Simulation summary

Compound; System; Theory; Remark; Result
O diffusion along the Σ7 (21-30)[0001] symmetric tilt grain boundary in hcp Ru; -; GGA-PBEsol; the same calculation in r2SCAN missed its lab check; "Em(O_i) along [0001] 0.76 eV; Em(O_i) along [4-510] 2.52 eV"
diffusion of O atoms along the Σ5 (310) symmetric tilt grain boundary ([001] tilt axis) in bcc Nb; -; RPBE; the same calculation in r2SCAN missed its lab check; "Em(O_i) along [001] 0.46 eV; Em(O_i) along [1-30] 0.46 eV"
O diffusion along the coincidence interface of Cu(111) with Si-terminated 3C-SiC(111); 13:9 lattice match, 13.9° rotation, strains of -1.4% and -1.4% in SiC; r2SCAN meta-GGA; "this method missed its lab check; an idealized interface"; "Em(O_i) along [-101] 2.01 eV; Em(O_i) along [1-21] 2.01 eV"